At the r2SCAN+rVV10 level, LuMnSi [Pnma] shows a current spin polarization of 0.00 %, an rms electron velocity at the Fermi level of 2.13 10⁵ m/s, a minimum plasma frequency over all directions of 1.90 eV, a ρλ product of 25.1 10⁻¹⁶ Ω m², a best-axis ρλ product of 18.5 10⁻¹⁶ Ω m² and a ρλ along the worst axis of 30.5 10⁻¹⁶ Ω m².